DFT results

When a neutral Zn vacancy in La13Zn2 (P-1) (30-atom cell, La-rich) is calculated with DFT-HSE06 (remark: doubtful: it includes the strain energy of another functional's geometry), the E_f is 0.62 eV.
We ran DFT-PBEsol on a neutral Rh monovacancy (V_Rh) in Rh2Pd7 (P-31m, trigonal) (27-atom supercell, Pd-rich conditions) and found that its E_f is 1.79 eV.
When a neutral Ni-on-Zr antisite (Ni_Zr) (site 3 of 3) in Zr5Ni2 (P-1, triclinic) (28-atom supercell, Zr-rich conditions) is calculated with SevenNet-l3i5 (machine-learned potential), the E_f is 1.41 eV.
We ran r²SCAN+rVV10 on a neutral Pt-on-Pd antisite in MnPt4PdAs (P4/mmm) (28-atom cell, from the pure elements) and found that its E_f is 0.01 eV.
When a neutral Sb vacancy (site 2 of 2) in BiSb2GaTe6 (Cm) (30-atom cell, from the pure elements) is calculated with PET-OMAD-S (machine-learned potential) (remark: doubtful: it includes the strain energy of another functional's geometry), the E_f is 1.74 eV.
We ran SevenNet-0 (machine-learned potential) on a neutral P-on-As antisite (P_As) (site 2 of 7) in ordered InP0.125As0.875 (Pm, monoclinic) (32-atom simulation cell, with respect to the elemental phases) and found that its E_f is 0.03 eV.
When a neutral Si-on-Zn antisite (Si_Zn) (site 3 of 3) in ordered SrZn2Ge0.5Si1.5 (P-4m2, tetragonal) (30-atom simulation cell, with respect to the elemental phases) is calculated with SevenNet-l3i5 (machine-learned potential), the E_f is 0.53 eV.
When a neutral Ti-on-Zr antisite (8-fold site) in Zr3TiO8 (I-42m) (24-atom cell, from the pure elements) is calculated with SevenNet-0 (machine-learned potential), the E_f is 2.02 eV.
We ran DFT-HSE06 on a neutral Te monovacancy (V_Te) (site 2 of 3) in ordered Cd0.25Zn0.75S0.25Te0.75 (Pm, monoclinic) (32-atom simulation cell, with respect to the elemental phases) (remark: doubtful: it includes the strain energy of another functional's geometry) and found that its E_f is 3.36 eV.
When a neutral La-on-Hf antisite (La_Hf) in La2HfO5 (Cmcm, orthorhombic) (48-atom simulation cell, with respect to the elemental phases) is calculated with SevenNet-l3i5 (machine-learned potential), the E_f is 2.48 eV.
We ran DFT-r2SCAN on a neutral S monovacancy (V_S) (next to 4 Zn) in ordered Mg0.25Zn0.75S0.5Se0.5 (Pm, monoclinic) (32-atom simulation cell, with respect to the elemental phases) and found that its E_f is 4.15 eV.
We ran TM on a neutral Nb monovacancy (V_Nb) in NbCoAl5 (P4/mmm, tetragonal) (28-atom simulation cell, with respect to the elemental phases) (remark: doubtful: it includes the strain energy of another functional's geometry) and found that its E_f is 1.03 eV.
We ran r²SCAN+SOC on a neutral Zn vacancy (site 2 of 3) in Ba4PdZn3 (Pmm2) (32-atom cell, from the pure elements) (remark: doubtful: it includes the strain energy of another functional's geometry) and found that its E_f is 0.66 eV.
We ran DFT-PBEsol on a neutral Mg monovacancy (V_Mg) (next to 3 S and 1 Se) in Mg3Zn4S2Se5 (R3m, rhombohedral) (42-atom simulation cell, with respect to the elemental phases) and found that its E_f is 5.77 eV.
When a neutral Ga monovacancy (V_Ga) in Ti3Co2Ga3 (P31m, trigonal) (24-atom simulation cell, with respect to the elemental phases) is calculated with DFT-r2SCAN, the E_f is 2.64 eV.
We ran DFT-PBEsol on a neutral Te vacancy (site 2 of 4) in MgCd2SeTe2 (Cm) (36-atom cell, from the pure elements) and found that its E_f is 2.71 eV.